Computed values

ordered Si₀.₅Ge₀.₂₅Sn₀.₂₅ [P4̄m2], -1% uniaxial strain along [001] | MACE-MPA-0 (machine-learned potential) | lowest zone-centre optic mode frequency (negative when imaginary): 88.80 cm⁻¹
HgInGaTe₄ [I4̄] | r2SCAN | lowest zone-centre optic mode frequency (negative when imaginary): 39.14 cm⁻¹
ScGaAl₂N₄ [P3m1] | SevenNet-0 (machine-learned potential) | lowest zone-centre optic mode frequency (negative when imaginary): 60.87 cm⁻¹
ordered Sc₀.₅Al₀.₅N [P4/mmm] | rSCAN | lowest zone-centre optic mode frequency (negative when imaginary): 158.8 cm⁻¹
K₃LiCr₂O₈ [P3̄m1] | PBE | lowest zone-centre optic mode frequency (negative when imaginary): 26.24 cm⁻¹ | mean clamped-ion dielectric constant: 2.897 | zero-frequency electronic refractive index (directional average): 1.702 | birefringence Δn (n_e − n_o): 0.009
wurtzite AlAs, +3% biaxial strain in the (0001) plane | LDA | lowest zone-centre optic mode frequency (negative when imaginary): 69.27 cm⁻¹
GaBN2 [R3m], at 5 GPa | PET-OMat-S (machine-learned potential) | lowest zone-centre optic mode frequency (negative when imaginary): 261.6 cm⁻¹
ZrMoN₂ [P6̄m2], +1% biaxial strain in the (0001) plane, other dimensions held | PBEsol | lowest zone-centre optic mode frequency (negative when imaginary): 145.3 cm⁻¹